| Formula | Symmetry | Theory | Result |
|---|---|---|---|
| CaYMgAg | P4mm | r2SCAN | mean Bader basin volume (Ca) 16.7 Å³; mean Bader basin volume (Y) 20.5 Å³; mean Bader basin volume (Mg) 33.5 Å³; mean Bader basin volume (Ag) 36.6 Å³ |
| La3Pd2Zn4 | C2/m | r2SCAN | width of hyperbolic range 0.00 eV; mean interband ε2 from 800 to 2500 nm 49 |